DFT results

compound	space group	method	result	experiment
TiNb2C2	R-3m	DFT (r2SCAN)	magnetization M 0.00 Bohr magnetons per atom	-
BaNi2As4	Fddd	DFT (r2SCAN)	magnetization M 0.00 Bohr magnetons per atom	-
Ni3P	Pm-3m	DFT (r2SCAN)	shear modulus 79 GPa; elastic modulus 209 GPa	-
Ta4AlC3 MAX phase	-	the RPA on the bulk modulus (on r2SCAN's orbitals)	bulk modulus in the random-phase approximation 246 GPa	bulk modulus = 261 GPa (high-pressure X-ray diffraction)
NaCaNiH6	F-43m	DFT (r2SCAN)	magnetization M 0.00 Bohr magnetons per atom	-
BaCaSn	Pnma	r2SCAN+rVV10	formation energy from the elements -0.84 eV/atom	-
Cr3Te2S2	C2/m	DFT (r2SCAN)	mass density 5.23 g/cm³; formation energy ΔEcp relative to the most competing phases 14 meV/atom; E_coh per atom 3.71 eV/atom; electronic DOS g(EF) 0.31 per eV per atom	-
Ba2ZnF6	I4/mmm	DFT (r2SCAN)	atomic volume 15.1 Å^3/atom	-